Computed values

crystal  space group  case  method  remark  result
CaZrBi2  R-3m  (11-20) surface, 6.5 Å film  PBE  -  mean density of states in a window of roughly ±0.2 eV centred on EF 0.918 states/eV per atom
TiReSi  -  (10-10) film, about 8 Å thick (on the ordered crystal's own axes), with W for the outermost Re  r2SCAN+SOC  -  mean density of states in a window of roughly ±0.2 eV centred on EF 0.786 states/eV per atom
VTi5C6  No. 12  (010)-oriented surface, 13.6 Å film  PBE  -  mean density of states in a window of roughly ±0.2 eV centred on EF 0.306 states/eV per atom
zirconium digermanide  No. 63  (010)-oriented surface, 7.4 Å film  PBEsol  -  mean density of states in a window of roughly ±0.2 eV centred on EF 0.471 states/eV per atom
CrB-type calcium monosilicide  No. 63  (001)-oriented surface, 13.5 Å film  rVV10  -  mean density of states in a window of roughly ±0.2 eV centred on EF 0.232 states/eV per atom
L10 GaMn  No. 123  (110)-oriented surface, 5.8 Å film  PBE  -  mean density of states in a window of roughly ±0.2 eV centred on EF 0.787 states/eV per atom; spin polarization near EF -16.05 %; max. atomic spin moment ms 3.211 μB
beta-Sn  I41/amd  -  PW91  -  mean density of states in a window of roughly ±0.2 eV centred on EF 0.468 states/eV per atom; average vF 12.86 10⁵ m/s
MoW  No. 65  (010)-oriented surface, 11.2 Å film  PBE  -  mean density of states in a window of roughly ±0.2 eV centred on EF 0.743 states/eV per atom
niobium(II) oxide  No. 221  (110)-oriented surface, 9.9 Å film  PBEsol  -  mean density of states in a window of roughly ±0.2 eV centred on EF 0.596 states/eV per atom
VO2  -  (100) film, about 9 Å thick, with Se for the outermost O  PBE+U  -  mean density of states in a window of roughly ±0.2 eV centred on EF 0.197 states/eV per atom; spin polarization near EF 77.05 %; max. atomic spin moment ms 1.508 μB
AlNiPtAs  No. 31  (100)-oriented surface, 3.7 Å film  PBE  -  mean density of states in a window of roughly ±0.2 eV centred on EF 0.542 states/eV per atom
CoNiCu  Imm2  (100) surface, 4.9 Å film  PBEsol  -  mean density of states in a window of roughly ±0.2 eV centred on EF 1.322 states/eV per atom; spin polarization near EF -75.12 %; max. atomic spin moment ms 1.866 μB
Co2PtAl  Pmmm  -  PBEsol  -  mean density of states in a window of roughly ±0.2 eV centred on EF 1.172 states/eV per atom; average vF 2.308 10⁵ m/s; spin polarization near EF -62.98 %; max. atomic spin moment ms 1.144 μB
cobalt metal  -  (0001)-oriented slab, about 10 Å thick, with Al for the outermost Co  PBE  -  mean density of states in a window of roughly ±0.2 eV centred on EF 0.882 states/eV per atom; spin polarization near EF -47.59 %; max. atomic spin moment ms 1.699 μB
fluorite-type cobalt disilicide  No. 225  -  PBEsol  -  mean density of states in a window of roughly ±0.2 eV centred on EF 0.333 states/eV per atom; average vF 7.590 10⁵ m/s
Mo  Im-3m  (111) surface, 5.4 Å film  PBEsol  -  mean density of states in a window of roughly ±0.2 eV centred on EF 1.273 states/eV per atom
PtSeTe  No. 156  -  r2SCAN  -  mean density of states in a window of roughly ±0.2 eV centred on EF 0.283 states/eV per atom; average vF 5.371 10⁵ m/s
Al2CoIr  -  (110)-oriented slab, about 8 Å thick, with Pt for the outermost Al  PBE  -  mean density of states in a window of roughly ±0.2 eV centred on EF 1.165 states/eV per atom; spin polarization near EF -38.84 %; max. atomic spin moment ms 1.273 μB
CrFeAs2  Pmc21  -  LDA  doubtful  mean density of states in a window of roughly ±0.2 eV centred on EF 1.669 states/eV per atom
FeLiP  No. 129  (100)-oriented surface, 7.3 Å film  PBE  doubtful  mean density of states in a window of roughly ±0.2 eV centred on EF 0.819 states/eV per atom
Mo3Ti2  No. 12  -  LDA  -  mean density of states in a window of roughly ±0.2 eV centred on EF 1.031 states/eV per atom
ZrCaNP  No. 160  -  BLYP  -  mean density of states in a window of roughly ±0.2 eV centred on EF 0.155 states/eV per atom; average vF 5.108 10⁵ m/s
AlLiSi  No. 129  (001)-oriented surface, 13.2 Å film  r2SCAN+D3(BJ)  -  mean density of states in a window of roughly ±0.2 eV centred on EF 0.104 states/eV per atom
palladium diselenide  No. 205  (010)-oriented surface, 9.4 Å film  LDA  doubtful  mean density of states in a window of roughly ±0.2 eV centred on EF 0.476 states/eV per atom